DFT results

- Bi2O2Te (bismuth oxytelluride) (I4/mmm), (101)-oriented surface, thickness t = 11.4 Å: PBE electron affinity 3.5 eV
- GaIn4As5 (010) (Imm2), thickness t = 10.8 Å: r²SCAN electron affinity 4.1 eV
- B6N3AsP2 (P31m), (10-10) surface, 8.7 Å film: PBE electron affinity 3.9 eV
- CsCNS (100) (Pnma), thickness t = 12.3 Å: PBE electron affinity 1.4 eV
- AlGaAsSb (11-20) (R3m), thickness t = 8.3 Å: PBE+D3(BJ) electron affinity 4.1 eV
- PbSe (lead(II) selenide) (Cmcm), isolated sheet, 3-layer slab: HSE06@PBE electron affinity 3.3 eV [lab value: PbSe (Fm-3m): electron affinity 4.2 eV]
- ZnO (zinc(II) oxide) (F-43m), (110)-oriented surface, thickness t = 6.4 Å: r²SCAN electron affinity 4.4 eV [lab value: ZnO (P63mc): electron affinity 4.3 eV (n-type)]
- chalcopyrite copper indium ditelluride (110), thickness t = 4.4 Å: LDA electron affinity 4.0 eV
- chalcopyrite ZnSiAs2 (I-42d), (110) surface, 7.9 Å film: HSE03 electron affinity 4.4 eV
- ZrTiO4 (I-4m2), (100) surface, 7.8 Å film: LDA electron affinity 4.4 eV
- AlFeF5 (100) (Immm), thickness t = 7.2 Å: PBE electron affinity 4.4 eV
- delta-caesium lead iodide (010), thickness t = 4.8 Å: HSE06@PBE electron affinity 2.6 eV